{"formula": "(100)-cut slab of B1-MgO (Fm-3m) with 8 cationic layers and vacuum on both sides", "case": "2 by 2 cell, each surface having taken up 2 H2O for every 35 Å²", "xc": "r2SCAN on r2SCAN+rVV10 geometries", "remark": "not checked against measurements", "energy relative to the bulk rock salt (Fm-3m) phase and free H2O at 0 K [meV per cation]": 61.6}